Crystal & System & Method & Remark & d_min(C–F) [angstrom] & max. C-F bond distance [angstrom] & z coordinate relative to the highest non-hydrogen atom of the slab without adsorbate [angstrom] \\
\hline
bare β-Si3N4(0001) & C atom (bonded to 4 F) of intact adsorbed CF4, coverage 0.67 per nm² & r2SCAN+rVV10 & the surface is metastable, as it has a lower form; at best metastable, as a reacted form is lower & 1.29 & 1.43 & 2.3 \\